First-principles data

Q: What does DD-RSH-CAM give for interstitial Au in α-Al2O3 (R-3c) (remark: a lower state may be missing; spin-orbit coupling matters here, and is left out; the carriers may be the host's own; less sure for a partly filled d or f shell; an unsure finite-size correction; a charge may not be stable; the host's gap may be too wide; the guest may have taken a host atom's site; this method missed its lab check)?
A: The transition level above valence band (+5/+4) is 1.45 eV and the transition level below conduction band (+5/+4) is 8.53 eV.

Q: What does DD-RSH-CAM give for an Al interstitial defect in polar orthorhombic ZrO2 (remark: a lower state may be missing; this method missed its lab check)?
A: The transition level above valence band (+3/0) is 5.37 eV, the transition level below conduction band (+3/0) is 1.10 eV, the transition level above valence band (0/-1) is 5.41 eV and the transition level below conduction band (0/-1) is 1.05 eV.

Q: What does r2SCAN meta-GGA give for C on N's site next to Ti on Al's site in wurtzite AlN (P63mc) (in its lowest form at each charge) (remark: not checked against measurements)?
A: The transition level above valence band (+1/0) is 0.24 eV, the pressure coefficient of the transition level's height above the valence band (+1/0) is -1 meV/GPa and the pressure coefficient of the transition level's depth below the conduction band (+1/0) is 43 meV/GPa.

Q: What does HSEsol give for a complex of a missing O atom and a missing Zr atom in ordered Hf0.5Zr0.5O2 (Pc) (ordered alloy, lowest-energy configuration for each charge state) (remark: not checked against measurements)?
A: The transition level above valence band (-3/-4) is 5.41 eV, the pressure coefficient of the transition level's height above the valence band (-3/-4) is 13 meV/GPa and the pressure coefficient of the transition level's depth below the conduction band (-3/-4) is 1 meV/GPa.

Task: estimate the DD-PBE0 on r²SCAN geometries result for an extra In atom in hydrogenated amorphous silicon, with 10% H (mean over cells' lowest sites) (remark: not checked against measurements; a learned potential made the glass; an electronic state is unsure; charge or spin leaves the guest in some cells; inside a band).
Answer: transition level above valence band (+3/+1) -0.15 eV

Task: estimate the DD-RSH-CAM result for a Li interstitial defect in C-type Dy2O3 (remark: a lower state may be missing; the carriers may be the host's own; the host's gap may be too wide; this method missed its lab check; 4f levels left out).
Answer: transition level above valence band (+1/0) 5.92 eV and transition level below conduction band (+1/0) 0.81 eV

Task: estimate the dielectric-dependent range-separated hybrid r²SCAN result for substitutional Au on the Pd site in a freestanding pentagonal PdS2 monolayer (remark: such values missed their lab check).
Answer: transition level above valence band (+1/0) 1.13 eV, transition level below conduction band (+1/0) 1.62 eV, transition level relative to the vacuum level (+1/0) -5.39 eV, transition level above valence band (0/-1) 2.50 eV, transition level below conduction band (0/-1) 0.25 eV and transition level relative to the vacuum level (0/-1) -4.03 eV

Task: estimate the r²SCAN+rVV10 with HSE06 band edges + a hydrogenic model with r²SCAN's band mass result for a substitutional Bi impurity at the Ge site in rhombohedral GeTe (remark: spin-orbit coupling matters here, and is left out; this method missed its lab check).
Answer: transition level above valence band (+1/0) 0.72 eV and transition level below conduction band (+1/0) 0.00 eV

Task: estimate the DD-RSH-CAM result for interstitial Ti in ScAl7N8 (Cm) (an ordered alloy) (remark: a lower state may be missing; less sure for a partly filled d or f shell; this method missed its lab check).
Answer: transition level above valence band (+1/0) 5.31 eV and transition level below conduction band (+1/0) 0.71 eV

Task: estimate the r²SCAN with HSE06 band edges + a hydrogenic model with r²SCAN's band mass result for a Si interstitial defect in InN (remark: an unsure finite-size correction; a lower state may be missing; this method missed its lab check).
Answer: transition level above valence band (+1/0) 0.67 eV and transition level below conduction band (+1/0) 0.01 eV

Q: What does dielectric-dependent range-separated hybrid r²SCAN give for Ag adatom on free-standing monolayer h-BN (remark: the electrons may not be bound; such values missed their lab check)?
A: The transition level above valence band (0/-1) is 6.11 eV and the transition level relative to the vacuum level (0/-1) is -1.74 eV.

Q: What does HSE06 hybrid DFT give for a substitutional Ta impurity at the Y site in C-type Y2O3 (Wyckoff position 24d, coordinated by 6 O at an average distance of 2.28 Å) (remark: spin-orbit coupling matters here, and is left out; less sure for a partly filled d or f shell; the carriers may be the host's own; a charge may not be stable; the host's gap may be too narrow)?
A: The transition level above valence band (0/-1) is 5.20 eV and the transition level below conduction band (0/-1) is 0.46 eV.

Task: estimate the HSE06 hybrid DFT result for interstitial Au in rutile TiO2 (P42/mnm) (remark: a lower state may be missing; spin-orbit coupling matters here, and is left out; less sure for a partly filled d or f shell; an unsure finite-size correction; the host's gap is unsure; this method missed its lab check).
Answer: transition level above valence band (+5/+3) 1.34 eV and transition level below conduction band (+5/+3) 2.07 eV

Q: What does HSE06 hybrid DFT give for a substitutional Ti impurity at the Al site in YAG (Y3Al5O12) (Ia-3d) (16a site, CN = 6 (O), d_avg = 1.92 Å) (remark: less sure for a partly filled d or f shell; the host's gap may be too narrow; this method missed its lab check)?
A: The transition level above valence band (+1/0) is 4.17 eV and the transition level below conduction band (+1/0) is 2.12 eV.

Q: What does DD-r²SCAN give for C on O's site in monoclinic HfO2 (P21/c) (in its lowest form at each charge) (remark: not checked against measurements)?
A: The transition level above valence band (+3/+1) is 3.27 eV, the pressure coefficient of the transition level's height above the valence band (+3/+1) is 15 meV/GPa and the pressure coefficient of the transition level's depth below the conduction band (+3/+1) is -8 meV/GPa.

Q: What does r²SCAN+rVV10 with HSE06 band edges give for a substitutional Ru impurity at the Mo site in 3R-MoS2 (remark: less sure for a partly filled d or f shell)?
A: The transition level above valence band (+1/0) is 0.53 eV and the transition level below conduction band (+1/0) is 0.90 eV.

Task: estimate the r2SCAN meta-GGA result for As on B's site next to interstitial H in cubic BAs (F-43m) (in its lowest form at each charge) (remark: not checked against measurements).
Answer: transition level above valence band (+1/0) 1.15 eV, pressure coefficient of the transition level's height above the valence band (+1/0) -3 meV/GPa and pressure coefficient of the transition level's depth below the conduction band (+1/0) -4 meV/GPa

Task: estimate the r²SCAN+rVV10 result for Bi adatom defect on a suspended 1T-ZrSe2 monolayer (remark: such values missed their lab check).
Answer: transition level above valence band (+2/+1) 0.13 eV, transition level below conduction band (+2/+1) 0.71 eV, transition level relative to the vacuum level (+2/+1) -5.86 eV, transition level above valence band (+1/0) 0.66 eV, transition level below conduction band (+1/0) 0.18 eV and transition level relative to the vacuum level (+1/0) -5.33 eV

Q: What does DD-r²SCAN give for a vacancy of N next to a vacancy of Si in β-Si3N4 (P63/m) (on the N site with 3 Si neighbours at a mean 1.73 Å, net spin 1 μB at charge 0 and 0 μB at charge -1, in a metastable form at charge -1)?
A: The transition level above valence band (0/-1) is 2.30 eV and the transition level below conduction band (0/-1) is 4.65 eV.

Task: estimate the DD-RSH-CAM result for a substitutional C impurity at the Al site in AlSb (remark: spin-orbit coupling matters here, and is left out; this method missed its lab check).
Answer: transition level above valence band (+1/0) 0.68 eV, transition level below conduction band (+1/0) 1.11 eV, transition level above valence band (0/-1) 1.06 eV and transition level below conduction band (0/-1) 0.73 eV

Q: What does r2SCAN meta-GGA give for a substitutional Pd impurity at the Ga site in GaN (total magnetization (μB): 2 for q = +1, 3 for q = 0) (remark: this method missed its lab check)?
A: The transition level above valence band (+1/0) is 0.25 eV and the transition level below conduction band (+1/0) is 2.11 eV.

Task: estimate the r²SCAN+rVV10 result for an adatom of Au on free-standing puckered monolayer GeSe (remark: such values missed their lab check).
Answer: transition level above valence band (+1/0) 0.47 eV, transition level below conduction band (+1/0) 1.14 eV, transition level relative to the vacuum level (+1/0) -4.52 eV, transition level above valence band (0/-1) 0.93 eV, transition level below conduction band (0/-1) 0.68 eV and transition level relative to the vacuum level (0/-1) -4.06 eV

Q: What does HSE06 hybrid DFT give for an Ag interstitial defect in β-Ga2O3 (remark: a lower state may be missing; less sure for a partly filled d or f shell; the host's gap may be too narrow; this method missed its lab check)?
A: The transition level above valence band (+3/+2) is 0.64 eV, the transition level below conduction band (+3/+2) is 3.58 eV, the transition level above valence band (+2/+1) is 1.00 eV and the transition level below conduction band (+2/+1) is 3.22 eV.

Task: estimate the DD-RSH-CAM + a hydrogenic model with r²SCAN's band mass result for a Na interstitial defect in tetragonal PbTiO3 (P4mm) (remark: a lower state may be missing; this method missed its lab check).
Answer: transition level above valence band (+1/0) 3.87 eV and transition level below conduction band (+1/0) 0.01 eV

Task: estimate the HSE06 hybrid DFT result for Mn_Zr in free-standing monolayer 1T-ZrS2 (remark: the defect holds the carrier little better than the perfect sheet does; one charge is never the lowest in HSE06 (negative U); such values missed their lab check).
Answer: transition level above valence band (+1/0) 0.01 eV, transition level below conduction band (+1/0) 2.04 eV and transition level relative to the vacuum level (+1/0) -7.09 eV

Task: estimate the r²SCAN+rVV10 on r²SCAN geometries result for Ca_i in a-C:H with 36 at.% H (energetically preferred site of each cell, arithmetic mean over cells) (remark: not checked against measurements; the glass is a bond-switching model; charge or spin leaves the guest in some cells).
Answer: transition level above valence band (+2/+1) 0.01 eV

Task: estimate the G0W0@r²SCAN + r²SCAN+rVV10 relaxation energies result for a substitutional Ti impurity at the Zn site in ZnTe (remark: spin-orbit coupling matters here, and is left out; less sure for a partly filled d or f shell; a charge may not be stable; not converged with the cell's size; not checked against measurements).
Answer: transition level above valence band (+2/+1) 0.47 eV

Task: estimate the r2SCAN meta-GGA result for C on Si's site next to O on C's site in 4H-SiC (P63mc) (in its lowest form at each charge) (remark: not checked against measurements).
Answer: transition level above valence band (+1/0) 2.09 eV, pressure coefficient of the transition level's height above the valence band (+1/0) 1 meV/GPa and pressure coefficient of the transition level's depth below the conduction band (+1/0) 1 meV/GPa

Task: estimate the HSE06 hybrid DFT result for B on O's site in MgAl2O4 spinel (Fd-3m) (remark: the host's gap may be too narrow).
Answer: transition level above valence band (-2/-3) 6.77 eV and transition level below conduction band (-2/-3) 0.41 eV

Task: estimate the HSE06 (relaxed in HSE06) result for O interstitial in amorphous Ga-Zn-O (Ga:Zn = 1:2) (site relaxing to an O–O peroxide dimer in the 0 charge state, with neighbors Ga at 1.90 Å and Zn at 2.08 Å on one end, two Zn at 1.92 and 1.98 Å on the other) (remark: a learned potential made the glass; not checked against measurements, and a related check on crystals missed; one site in one model).
Answer: transition level above valence band (0/-2) 1.52 eV

Task: estimate the r²SCAN+rVV10 result for N adsorbed on free-standing single-layer 2H-MoTe2 (remark: the same atoms are lower as another defect; such values missed their lab check).
Answer: transition level above valence band (+2/+1) -0.38 eV, transition level below conduction band (+2/+1) 1.55 eV, transition level relative to the vacuum level (+2/+1) -5.46 eV, transition level above valence band (+1/0) 0.30 eV, transition level below conduction band (+1/0) 0.87 eV and transition level relative to the vacuum level (+1/0) -4.78 eV

Q: What does dielectric-dependent range-separated hybrid r²SCAN give for an adatom of O on free-standing puckered monolayer SnS (remark: one charge is never the lowest in HSE06 (negative U); an unsure charge correction; such values missed their lab check)?
A: The transition level above valence band (-1/-2) is 1.67 eV, the transition level below conduction band (-1/-2) is 1.42 eV and the transition level relative to the vacuum level (-1/-2) is -4.01 eV.